Calculated properties

Q: What does r2SCAN give for the 193Ir Mössbauer parameters of IrNiCrMo (space group #47)?
A: The Ir IS vs. Ir metal is 1.54 mm/s.

Task: estimate the r2SCAN result for the 193Ir Mössbauer parameters of SnIrMg (space group #216).
Answer: Ir IS vs. Ir metal 0.77 mm/s and quadrupole splitting ΔEQ of Ir 0.00 mm/s

Q: What does r2SCAN give for the 193Ir Mössbauer parameters of IrNiFeW (space group #119)?
A: The Ir IS vs. Ir metal is 1.25 mm/s.

Task: estimate the r2SCAN result for the 193Ir Mössbauer spectrum of IrPd12Pt3 (space group P4/mmm).
Answer: Ir IS vs. Ir metal 0.02 mm/s